At the HSE06 hybrid DFT level, Zr2Pd2InSb (I-42d) shows a formation energy of -0.92 eV per atom.
At the r2SCAN meta-GGA level, Fe2Co2PtNi (P-3m1) shows a magnetic moment of 1.80 μB per atom.